An In atom (neighbours O at 2.12, 2.12, 2.13, 2.14 and 2.22 Å; nearest metal Zn at 3.12 Å; 5.06 Å from the defect) at an O vacancy holding one H (charge 0; as H on metal; the missing O was bonded to 2 In, 1 Ga and 1 Zn; nearest metals In at 1.9 Å, In at 2.1 Å, Zn at 2.2 Å, Ga at 3.3 Å and Ga at 3.4 Å) in amorphous-phase InGaZnO4 was studied in HSE06 on r2SCAN geometries (remark: not checked against measurements; a learned potential made the glass; it may ionize in a larger cell; this method's Ga and In couplings were 30 to 70% too small in two measured radicals; the isotropic part lacks core polarization; this form is never the stable one in HSE06), where its a_iso(¹¹⁵In) equals 96.0 MHz, its smallest-magnitude eigenvalue of the In-115 hyperfine matrix equals 95.0 MHz, its principal ¹¹⁵In hyperfine coupling constant of intermediate magnitude equals 96.0 MHz and its ¹¹⁵In A-tensor principal value (largest by absolute value) equals 97.0 MHz.